DFT results

Crystal & Space group & Case & Method & Remark & Result \\
\hline
Zr4NbGa3 & I4/mcm & - & r²SCAN & - & average DOS within approximately ±0.4 eV of the Fermi level 0.915 states/eV per atom; GH 52.18 GPa; Young's modulus (Voigt–Reuss–Hill average) 137.3 GPa; elastic stiffness constant C11 224.8 GPa; elastic stiffness constant C12 88.08 GPa; elastic stiffness constant C13 77.28 GPa \\
L12 TiPt3 & Pm-3m & W substituting for Ti, 1 in 8 & r²SCAN & doubtful & average DOS within approximately ±0.4 eV of the Fermi level 0.864 states/eV per atom \\
tetragonal Fe3Co4Pt & I4/mmm, #139 & neutral Co on the Pt site, 32 atoms/cell & vdW-DF2 & - & average DOS within approximately ±0.4 eV of the Fermi level 0.951 states/eV per atom; spin polarization around the Fermi energy -55.25 %; total spin moment per cell 61.15 μ_B; maximum local spin moment 2.718 μ_B \\
tetragonal NdCoSi3 & I4mm, #107 & Nd-site Gd, sublattice concentration 1/5 & GGA-PBEsol & - & substitutional energy -0.04 eV \\